Simulation summary

r2SCAN ΔSCF on r2SCAN+rVV10 geometries run on adsorbate-free Co (0001) facet, surface Co atom (bonded to 9 Co, and to Cl of the adsorbate; 0.1 Å above the adsorbate-free surface's top heavy atom; one of 5 alike) beside the adsorbed product of the step TiCl4 → TiCl3* + Cl*, adsorbate coverage of 1.19 per nm² (remark: its lab check passed, but had no case like this; its calibration, in a metal, may not carry over; the product may have lower forms; about the mean of a spin-split line) finished: EB(Co 2p3/2) (EF = 0, calibrated to one experimental line) = 778.27 eV